{"formula": "defect chalcopyrite zinc aluminum selenide", "xc": "PET-OMat-S+D3(BJ) (machine-learned potential)", "ΔE relative to P-42m [meV/atom]": -6.15}
{"formula": "MgZn3STe3", "sg": "R3m", "xc": "r²SCAN+D3(BJ)-ATM", "harmonic mean of the directional hole effective masses [m0]": 0.309}
{"formula": "BaB2ZrO6", "sg": "R-3, rhombohedral", "experimental value": "BaB2ZrO6 (phase not stated): static permittivity 7 (ceramic, commercial LTCC product)", "xc": "r²SCAN", "static dielectric constant": 13.5}
{"formula": "NaAlMo2O8 (sodium aluminum molybdate)", "sg": "P-3m1, trigonal", "xc": "LC-ωPBE", "bulk modulus B_0 [GPa]": 54}